DFT results

* zinc blende aluminium arsenide (No. 216): GW (G₀W₀@PBEsol) theoretical band gap 1.98 eV [expt.: band gap 2.15 eV (zincblende, 298 K)]